Simulation summary

## C4H14Br4N2Pb in P-1
r2SCAN+rVV10 results
hole density of states mass: 0.58 m_e
effective density of valence states at 300 K: 1.1e+19 per cm³
distance to the next valence band: 0.73 eV

## Cs3CoO4 in Pnma
r2SCAN+U results
magnetisation: 0.26 T

## KRhZnH6 in P312
r2SCAN results
hole mass (in the ab plane): 0.72 m_e
hole mass (along c): 3.7 m_e

## NaIBr3 in P-1
r2SCAN+rVV10 results
energy above hull: 36 meV/atom
cohesive energy: 2.12 eV/atom
density: 3.99 g/cm³
formation energy with spin-orbit coupling: -0.715 eV/atom